DFT results

Calculations on Hf₁₀PbSi in C2/m, #12 (on the lattice of Ti10PbSi) with PBEsol (remark: doubtful: it relaxed to a cell whose proportions differ from the given one's by over 8%) yield an electronic density of states near the Fermi level (within about 0.4 eV) of 0.856 states/eV per atom.